Simulation summary

SnTmRbI<sub>6</sub> (space group P312, #149) was studied in r2SCAN+rVV10, where its volume equals 46 Å³/atom.

Ho2Pt9Ge3 (space group C2/c) was studied in r2SCAN, where its volume equals 17 Å³/atom.